Calculations on the initial uptake of bis(cyclopentadienyl)dimethylhafnium after the inhibitor trimethoxy(propyl)silane (100 Pa; a full layer wherever it stays) on bare Cu(111) versus amorphous SiO2 with 4.1 OH per nm² (precursor at 10 Pa) with transition-state theory on rev-vdW-DF2//r2SCAN+rVV10 (no better than guessing on published processes) (remark: this method missed its lab check on sticking probabilities; first steps on ideal surfaces, not a film's selectivity; one patch of a glass that a learned potential made; the limits are for a further step that takes 1 s or no time; the slab has a lower form; this approach missed its lab check on selectivity; uptake on Cu(111) may be too high) yield a lower bound on the base-10 logarithm of the uptake rate on Cu(111) relative to SiO2 at 150 °C of -12.9, a lower bound on the base-10 logarithm of the uptake rate on Cu(111) relative to SiO2 at 250 °C of -11.8, a lower bound on the base-10 logarithm of the uptake rate on Cu(111) relative to SiO2 at 350 °C of -10.4, an upper end of the range of log10(rate on Cu(111) / rate on SiO2) for uptake at 150 °C of -7.3, an upper end of the range of log10(rate on Cu(111) / rate on SiO2) for uptake at 250 °C of -7.0 and an upper end of the range of log10(rate on Cu(111) / rate on SiO2) for uptake at 350 °C of -6.4.